Crystal & Space group & Functional & V/N [A^3/atom] \\
\hline
Ti6RhGa5 & Immm & r2SCAN & 15.4 \\
SnVTiC & P6₃mc & r2SCAN & 14.2 \\
GaBiTeO₆ & P-31c & r2SCAN & 12.8 \\
pyrochlore lutetium stannate & - & r2SCAN & 12.5 \\
FeBrCl & Cmc2₁ & r²SCAN+U+rVV10 & 23.6 \\
Th₂C₂As & C2/c & r2SCAN & 20.5 \\
Os₄Sc₃Pa & P4/mmm & r2SCAN & 17.5 \\
RuTiBiO₆ & P312 & r2SCAN & 12.6 \\